formula  symmetry  case  theory  remark  result
Rh self-diffusion in bulk fcc Rh  -  -  RPBE  the same calculation in r2SCAN missed its lab check  formation energy of a Rh vacancy, E_f^vac 1.69 eV; Rh self-interstitial formation energy 6.00 eV
third transition state in the aqueous cleavage of the Zr-O bond of ZrF3-OZr(OH)3 (a cluster model of ZrO2) by H2O2 (keeping its O-O bond)  -  3 further explicit waters, etchant at 1 mol/L, a path on which the metal first binds the new group; at this point: Zr-O forms and H transfer  ωB97M-V/SMD//B3LYP-D4  -  Wiberg index of the scissile Zr–O bond to the leaving group 0.47; IAO charge on the central Zr atom 1.89 e; intrinsic atomic orbital (IAO) charge of the departing oxygen -0.83 e; bond order (Wiberg) of the nascent Zr–O bond 0.42
one Ti atom on free-standing pristine monolayer 1H-WSe2  -  -  rev-vdW-DF2 on r2SCAN+rVV10 geometries  not checked against measurements; a trap on the path costs more to leave; the highest hop lies on one face, not in the crossing; assumes that the spin changes freely  permeation barrier across the sheet, referenced to the landing site 0.41 eV
zinc-blende GaAs  F-43m  Sb dopant on a Ga site, charge state +1, 1 unpaired electron, free-carrier scattering neglected  PBEsol (partly with r2SCAN force constants) + T-matrix and Boltzmann transport  the same calculation in r2SCAN missed its lab check on dopants that give free carriers; the defect's scattering is probably a little low; leaves out scattering by the defect's spin or reorientation; from a small supercell, whose images affect the defect strongly  critical defect density nc for a 10% loss of lattice thermal conductivity (LTC) at room temperature 4.4e+18 cm^-3; critical defect density nc for a 50% loss of lattice thermal conductivity (LTC) at room temperature 1.1e+20 cm^-3